Within r2SCAN + SOC, ordered Ta0.5Nb0.5O2 [#109] is found to have an energy separation of the spin-split valence bands of 17 meV, a valence-band spin-splitting strength αv of 0.19 eV Å and a CB spin splitting of 18 meV.
K2PbCeS4 [P2/m] was studied in r2SCAN + SOC, where its energy separation of the spin-split valence bands equals 0.00 meV, its valence-band spin-splitting strength αv equals 0.00 eV Å, its CB spin splitting equals 0.00 meV and its conduction-band spin-splitting constant α equals 0.00 eV Å.
Rb2Ag2ZrSeS3 [#1] was studied in r2SCAN + SOC, where its energy separation of the spin-split valence bands equals 16 meV, its valence-band spin-splitting strength αv equals 0.07 eV Å and its CB spin splitting equals 0.00 meV.
C4H2N2O2STl2 [P21/c] was studied in r2SCAN + SOC, where its energy separation of the spin-split valence bands equals 0.00 meV, its valence-band spin-splitting strength αv equals 0.00 eV Å, its CB spin splitting equals 0.00 meV and its conduction-band spin-splitting constant α equals 0.00 eV Å.
Pb3(AsO4)2 [P21/c] was studied in r2SCAN + SOC, where its energy separation of the spin-split valence bands equals 0.00 meV, its valence-band spin-splitting strength αv equals 0.00 eV Å, its CB spin splitting equals 0.00 meV and its conduction-band spin-splitting constant α equals 0.00 eV Å.
Within r2SCAN + SOC, PdN2O2 [R-3m] is found to have an energy separation of the spin-split valence bands of 0.00 meV, a valence-band spin-splitting strength αv of 0.00 eV Å, a CB spin splitting of 0.00 meV and a conduction-band spin-splitting constant α of 0.00 eV Å.
Within r2SCAN + SOC, C20H28Ag2N4O10S2 [#2] is found to have an energy separation of the spin-split valence bands of 0.00 meV, a valence-band spin-splitting strength αv of 0.00 eV Å, a CB spin splitting of 0.00 meV and a conduction-band spin-splitting constant α of 0.00 eV Å.
ZnBeS2 [Cm] was studied in r2SCAN + SOC, where its energy separation of the spin-split valence bands equals 0.00 meV, its valence-band spin-splitting strength αv equals 0.08 eV Å and its CB spin splitting equals 0.00 meV.
K3SiF7 [#127] was studied in r2SCAN + SOC, where its energy separation of the spin-split valence bands equals 0.00 meV, its valence-band spin-splitting strength αv equals 0.00 eV Å, its CB spin splitting equals 0.00 meV and its conduction-band spin-splitting constant α equals 0.00 eV Å.
CaMgTe2 [#166] was studied in r2SCAN + SOC, where its energy separation of the spin-split valence bands equals 0.00 meV, its valence-band spin-splitting strength αv equals 0.00 eV Å, its CB spin splitting equals 0.00 meV and its conduction-band spin-splitting constant α equals 0.00 eV Å.
Within r2SCAN + SOC, RbCu2(CN)3·H2O [P21/c] is found to have an energy separation of the spin-split valence bands of 0.00 meV, a valence-band spin-splitting strength αv of 0.00 eV Å, a CB spin splitting of 0.00 meV and a conduction-band spin-splitting constant α of 0.00 eV Å.
Within r2SCAN + SOC, C11H8N2 [P-1] is found to have an energy separation of the spin-split valence bands of 0.00 meV, a valence-band spin-splitting strength αv of 0.00 eV Å, a CB spin splitting of 0.00 meV and a conduction-band spin-splitting constant α of 0.00 eV Å.
CuNbO3 [#167] was studied in r2SCAN + SOC, where its energy separation of the spin-split valence bands equals 0.00 meV, its valence-band spin-splitting strength αv equals 0.00 eV Å, its CB spin splitting equals 0.00 meV and its conduction-band spin-splitting constant α equals 0.00 eV Å.
Within r2SCAN + SOC, C14H8AuFeN7 [#12] is found to have an energy separation of the spin-split valence bands of 0.00 meV, a valence-band spin-splitting strength αv of 0.00 eV Å, a CB spin splitting of 0.00 meV and a conduction-band spin-splitting constant α of 0.00 eV Å.
CsCaCuH4 [#11] was studied in r2SCAN + SOC, where its energy separation of the spin-split valence bands equals 0.00 meV, its valence-band spin-splitting strength αv equals 0.00 eV Å, its CB spin splitting equals 0.00 meV and its conduction-band spin-splitting constant α equals 0.00 eV Å.
Cs3K2AgSb2 [#166] was studied in r2SCAN + SOC, where its energy separation of the spin-split valence bands equals 0.00 meV, its valence-band spin-splitting strength αv equals 0.00 eV Å, its CB spin splitting equals 0.00 meV and its conduction-band spin-splitting constant α equals 0.00 eV Å.
Within r2SCAN + SOC, Rb2CeZn3F12 [#166] is found to have an energy separation of the spin-split valence bands of 0.00 meV, a valence-band spin-splitting strength αv of 0.00 eV Å, a CB spin splitting of 0.00 meV and a conduction-band spin-splitting constant α of 0.00 eV Å.
Within r2SCAN + SOC, CaCd3O4 [#65] is found to have an energy separation of the spin-split valence bands of 0.00 meV, a valence-band spin-splitting strength αv of 0.00 eV Å, a CB spin splitting of 0.00 meV and a conduction-band spin-splitting constant α of 0.00 eV Å.
Sr2AuP [#160] was studied in r2SCAN + SOC, where its energy separation of the spin-split valence bands equals 0.00 meV, its CB spin splitting equals 58 meV and its conduction-band spin-splitting constant α equals 0.57 eV Å.
CsKSnSeS2 [#12] was studied in r2SCAN + SOC, where its energy separation of the spin-split valence bands equals 0.00 meV, its valence-band spin-splitting strength αv equals 0.00 eV Å, its CB spin splitting equals 0.00 meV and its conduction-band spin-splitting constant α equals 0.00 eV Å.
Na2Cu2ThSe4 [C2/m] was studied in r2SCAN + SOC, where its energy separation of the spin-split valence bands equals 0.00 meV, its valence-band spin-splitting strength αv equals 0.00 eV Å, its CB spin splitting equals 0.00 meV and its conduction-band spin-splitting constant α equals 0.00 eV Å.
C14H20Cl2N2Na2O7S2 [#5] was studied in r2SCAN + SOC, where its energy separation of the spin-split valence bands equals 1 meV and its CB spin splitting equals 0.00 meV.
TlP5 [#26] was studied in r2SCAN + SOC, where its energy separation of the spin-split valence bands equals 4 meV, its CB spin splitting equals 38 meV and its conduction-band spin-splitting constant α equals 0.55 eV Å.
C14H16O8S [P21] was studied in r2SCAN + SOC, where its energy separation of the spin-split valence bands equals 0.00 meV and its CB spin splitting equals 0.00 meV.
Within r2SCAN + SOC, Ba2SrSb2 [P-3m1] is found to have an energy separation of the spin-split valence bands of 0.00 meV, a valence-band spin-splitting strength αv of 0.00 eV Å, a CB spin splitting of 0.00 meV and a conduction-band spin-splitting constant α of 0.00 eV Å.
Within r2SCAN + SOC, CsGa3 [I-4m2] is found to have an energy separation of the spin-split valence bands of 30 meV and a CB spin splitting of 4 meV.
C17H9ClN2O2 [#2] was studied in r2SCAN + SOC, where its energy separation of the spin-split valence bands equals 0.00 meV, its valence-band spin-splitting strength αv equals 0.00 eV Å, its CB spin splitting equals 0.00 meV and its conduction-band spin-splitting constant α equals 0.00 eV Å.
Ba5Ta2O9Cl2 [#194] was studied in r2SCAN + SOC, where its energy separation of the spin-split valence bands equals 0.00 meV, its valence-band spin-splitting strength αv equals 0.00 eV Å, its CB spin splitting equals 0.00 meV and its conduction-band spin-splitting constant α equals 0.00 eV Å.
BaCdF4 [Cmc21] was studied in r2SCAN + SOC, where its energy separation of the spin-split valence bands equals 0.00 meV and its CB spin splitting equals 0.00 meV.
Within r2SCAN + SOC, Cd2AsCl [#51] is found to have an energy separation of the spin-split valence bands of 0.00 meV, a valence-band spin-splitting strength αv of 0.00 eV Å, a CB spin splitting of 0.00 meV and a conduction-band spin-splitting constant α of 0.00 eV Å.
CsBaInF6 [#74] was studied in r2SCAN + SOC, where its energy separation of the spin-split valence bands equals 0.00 meV, its valence-band spin-splitting strength αv equals 0.00 eV Å, its CB spin splitting equals 0.00 meV and its conduction-band spin-splitting constant α equals 0.00 eV Å.
Within r2SCAN + SOC, Cs2PoS2 [#36] is found to have an energy separation of the spin-split valence bands of 4 meV and a CB spin splitting of 91 meV.